Computed values

LAK on r2SCAN geometries run on amorphous 3:2:1 indium-gallium-zinc oxide, In atom (bonded to 5 O; to 6 O without the defect; 3.51 Å from the defect) at an O vacancy (charge +2; the missing O was bonded to 2 In and 1 Ga; nearest metals Ga at 2.3 Å, In at 2.5 Å, In at 2.6 Å, Zn at 2.9 Å and In at 3.1 Å) (remark: such values missed their lab check, which had only other elements; a learned potential made the glass; the sign means little, as η is near 1) finished: quadrupole coupling C_Q of ¹¹⁵In = 208 MHz
HSE06 hybrid DFT run on Si-I, Au-B pair (Au_{Si}–B_{Si}), total magnetization (μB): 1 for q = +1, 2 for q = 0 (remark: the spin is unsure) finished: mass-weighted displacement ΔQ between the charge states (+1/0) = 1.36 amu^½ Å, largest displacement of an atom between the charge states (+1/0) = 0.08 Å
HSE06 hybrid DFT run on diamond-cubic Ge, vacancy-H pair (v_{Ge}–Hᵢ), lowest-energy configuration for each charge state finished: relaxation volume (charge -2, Fermi level at the valence band top) = -9.4 Å³, relaxation volume (charge -2, Fermi level at the conduction band bottom) = -25.8 Å³, slope of the formation energy with tensile biaxial strain in the (001) plane (charge -2, Fermi level at the valence band top, minimum over orientations) = 34 meV/%, slope of the formation energy with tensile biaxial strain in the (001) plane (charge -2, Fermi level at the valence band top, maximum over orientations) = 99 meV/%, slope of the formation energy with tensile strain under uniaxial stress along [110] (charge -2, Fermi level at the valence band top, minimum over orientations) = 1 meV/%, slope of the formation energy with tensile strain under uniaxial stress along [110] (charge -2, Fermi level at the valence band top, maximum over orientations) = 96 meV/%
RPBE//rev-vdW-DF2 run on dissociation of adsorbed Rh(hfac)(CO)₂ into adsorbed Rh(CF₃C(O)CC(CF₃)O)(CO)₂ and adsorbed H on Rh(111) carrying 15.9 preadsorbed Zn atoms per nm², 1.57 nm² cell, hfac: hexafluoroacetylacetonate (remark: the barrier may be too high, as the path starts above the reactants' lowest state) finished: energy of the transition state relative to the gas-phase reactant = 4.09 eV, energy of the transition state less that on the clean surface, both relative to the gas = 3.21 eV